Calculated properties

r2SCAN+SOC gives Sn2Pd6P (P31m, #157) a D(E) averaged from about 0.4 eV below to about 0.4 eV above E_F of 0.263 states/eV per atom.

LDA predicts that As at the Sn position (As_{Sn}) (2-fold site) in Sn2CaO4 (Imma, #74) (25% As-doped) has a total magnetic moment per cell of 1 μB and a max. atomic spin moment m_s of 0.760 μB.

r2SCAN predicts that a neutral Mn-on-Ge antisite defect (Mn_{Ge}) (site 1 of 3) in MnCu3La2Ge4 (P-4m2, #115) (30-site supercell) has a mean outward relaxation of the nearest neighbours around the defect of 0.062 Å and a max. displacement of host atoms of 0.137 Å.

EAM (force field) predicts that Ni3PdFe (P-1, #2) has a frequency of the lowest Γ-point optical mode (negative values denote imaginary frequencies) of 107.7 cm^-1.

LDA gives the (100) surface of AuNbHf (P4/nmm, #129) (8.5 Å slab) (remark: doubtful: the average over energy may be far from the value at the Fermi level itself, and can even change the other way) a D(E) averaged from about 0.2 eV below to about 0.2 eV above E_F of 0.844 states/eV per atom.

LDA gives Sb at the Si position (Sb_{Si}) (site 2 of 3) in Fe11Si5 (Pm-3m, #221) (1/10 substitution) (remark: doubtful: the average over energy may be far from the value at the Fermi level itself, and can even change the other way) a spin polarization P close to the Fermi level of 17.30 %.

PET-OMat-S (machine-learned potential) gives In2MgSr3 (P4/mmm, #123) (remark: doubtful: it relaxed to a cell whose proportions differ from the given one's by over 8%) a cell volume per atom of 35 Å³/atom.

SG4 predicts that Ag at the Zn position (Ag_{Zn}) (4-fold site) in Zn2Au2Sr (Cmme, #67) (1/12 substitution) has a ΔE_sub of 0.4 eV.

r2SCAN+D3(BJ)-ATM predicts that the (110) surface of ScY2Mg (P4mm, #99) (14.9 Å slab) has a workfunction of 3.2 eV.

HISS+SOC predicts that GaBNP (C2/m, #12) has a calculated direct gap E_g,dir of 3.231 eV.

PET-OMAD-S (machine-learned potential) predicts that the (010) surface of BaRh2In5 (Immm) (15.6 Å film) has a surface energy of 0.9 J/m2.

HSEsol predicts that the (110) surface of B2CS (I-42d, #122) (10.2 Å slab) has an ionization potential (IP) of 5.7 eV.